1. PbCd2I6 (space group R3m): LDA formation energy per atom -1.02 eV per atom
2. Al5GaN6 (space group P31m): optB88-vdW (remark: doubtful: it includes the strain energy of another functional's geometry) formation energy per atom -1.66 eV per atom
3. trigonal LiPdGaF₆ (space group No. 163): PET-MAD-S 1.6 (machine-learned potential) formation energy per atom -2.37 eV per atom
4. monoclinic Lu₂TaNbO₈ (space group No. 3): LDA (remark: doubtful: it includes the strain energy of another functional's geometry) formation energy per atom -3.56 eV per atom
5. monoclinic TaNb₂N₃ (space group No. 12): PET-OMat-S (machine-learned potential) formation energy per atom -1.09 eV per atom
6. LaNiC2 (space group Amm2): PBE formation energy per atom -0.28 eV per atom
7. NiAs-type magnesium selenide: PET-OMat-S (machine-learned potential) formation energy per atom -1.22 eV per atom [expt.: MgSe (NaCl type (B1), Fm-3m): formation enthalpy -272 kJ/mol (298 K)]
8. rhombohedral Pb₃Si₇ (space group No. 160): PBEsol formation energy per atom 0.37 eV per atom
9. MnAs (space group P63/mmc), started as P63/mmc: optB88-vdW formation energy per atom -0.21 eV per atom [expt.: formation enthalpy -0.295 eV/atom (hexagonal, 298 K)]
10. NaAgO (space group P-43m): PBE (remark: doubtful: it includes the strain energy of another functional's geometry) formation energy per atom -0.58 eV per atom
11. Sc4PtZn (space group C2/m): PBE+rVV10L (remark: doubtful: it includes the strain energy of another functional's geometry) formation energy per atom -0.47 eV per atom
12. cubic MnCu₃ (space group No. 221): PBE (remark: not the ground state) formation energy per atom 0.13 eV per atom
13. hexagonal indium monotelluride (space group No. 194): PBE+D3(BJ) formation energy per atom -0.28 eV per atom [expt.: InTe (I4/mcm): formation enthalpy -17.2 kcal/mol, or -0.373 eV/atom (298 K)]
14. hexagonal ZrNi₆Ge₃Si₃ (space group No. 187): r²SCAN formation energy per atom -0.40 eV per atom
15. orthorhombic HfSnO₄ (space group No. 31): SevenNet-0 (machine-learned potential) formation energy per atom -2.63 eV per atom
16. monoclinic Ti₂NbMoC₄ (space group No. 10): PET-MAD-S 1.6 (machine-learned potential) formation energy per atom -0.72 eV per atom
17. orthorhombic KScSn₂O₆ (space group No. 38): SevenNet-0+D3(BJ) (machine-learned potential) formation energy per atom -2.07 eV per atom
18. monoclinic LiAg₇O₄ (space group No. 12): MACE-MPA-0 (machine-learned potential) formation energy per atom -0.39 eV per atom
19. BaCaPI (space group Pmm2): PET-OMAD-S (machine-learned potential) formation energy per atom -1.15 eV per atom
20. MgTiO3 (space group P4mm): MACE-MPA-0+D3(BJ) (machine-learned potential) formation energy per atom -2.91 eV per atom [expt.: MgTiO3 (R-3): formation enthalpy -1573.6 kJ/mol]
21. monoclinic LaScTa₂O₈ (space group No. 8): BLYP (remark: doubtful: it includes the strain energy of another functional's geometry) formation energy per atom -3.37 eV per atom
22. Ba2SnTiSe6 (space group Pmm2): PW91 (remark: doubtful: it includes the strain energy of another functional's geometry) formation energy per atom -1.29 eV per atom
23. hexagonal TaW₃S₈ (space group No. 187): PBE (remark: doubtful: it includes the strain energy of another functional's geometry) formation energy per atom -0.85 eV per atom
24. tetragonal Ga₄P₃As (space group No. 115): PBE formation energy per atom -0.40 eV per atom
25. orthorhombic MgAl₂HfO₆ (space group No. 51), 33% unlike-species pairs, Pmma ordering: MACE-MPA-0 (machine-learned potential) formation energy per atom -3.10 eV per atom
26. tetragonal Ir₅Sn₇ (space group No. 107): PET-MAD-S 1.6 (machine-learned potential) formation energy per atom -0.29 eV per atom
27. monoclinic Nb₃MoSi₈ (space group No. 10): LAK (remark: doubtful: it includes the strain energy of another functional's geometry) formation energy per atom -0.32 eV per atom
28. trigonal HfZrSnTe₆ (space group No. 156): PBE+D3(BJ) formation energy per atom -0.59 eV per atom
29. tetragonal Ba₃Zr₂SnO₉ (space group No. 123): r²SCAN (remark: doubtful: it includes the strain energy of another functional's geometry) formation energy per atom -3.25 eV per atom
30. Zr2GeSiO8 (space group I-4): MACE-MPA-0 (machine-learned potential) formation energy per atom -2.94 eV per atom
31. monoclinic BeCd₃O₄ (space group No. 8): MACE-MPA-0 (machine-learned potential) formation energy per atom -1.41 eV per atom
32. hexagonal ScHf₅ (space group No. 189): rSCAN (remark: doubtful: it includes the strain energy of another functional's geometry) formation energy per atom -0.01 eV per atom